1. Na2TlPO4(100) surface (I-42m, no. 121), d_slab = 8.4 Å: r²SCAN electron affinity (EA) 3.35 eV